Computed values

HSE06 gives an O vacancy near the Al2O3/cation-terminated In0.5Ga0.5As(001) interface (3.3 Å into the amorphous Al2O3 from interface 2, the lower cation-terminated (001) face of In0.5Ga0.5As against Al2O3, at a site bonded to 3 Al) (remark: one site in one model; one charge is only metastable; a nearby site is lower; a lower state of another sort isn't counted; a lower structure may be missing; this method missed its lab check) a thermodynamic charge-state transition energy (+2/+1) from the valence band top of In0.5Ga0.5As of 1.86 eV, an energy from the +2/+1 defect transition level up to the In0.5Ga0.5As CBM of -1.34 eV, a (+2/+1) charge transition level above the VBM of amorphous Al2O3 of 3.94 eV, a conduction band minimum of amorphous Al2O3 minus the (+2/+1) charge transition level of 1.50 eV, a thermodynamic charge-state transition energy (+2/0) from the valence band top of In0.5Ga0.5As of 1.12 eV and an energy from the +2/0 defect transition level up to the In0.5Ga0.5As CBM of -0.60 eV.